Crystal	Case	Theory	W 5d weight in the excess-electron MO of the relaxed anion [%]	F 2p weight in the excess-electron MO of the relaxed anion [%]	Fraction of the relaxed anion's excess-electron orbital outside the occupied free-atom shells [%]	rms radius of the anion orbital holding the extra electron after geometry relaxation [Å]
gaseous WF5(NiPr2)	name: (diisopropylamido)pentafluorotungsten	ωB97M-V//ωB97X-D3(BJ)	70	21	5	1.4